Computed values

## Al2 Co2 Ga2 Mn1 (Fmm2, #42)
PET-OMat-S (machine-learned potential) results
frequency of the highest optical mode at Γ in the computed cell: 384.7 1/cm
energy relative to the ordered P4mm structure: -2.029 meV/atom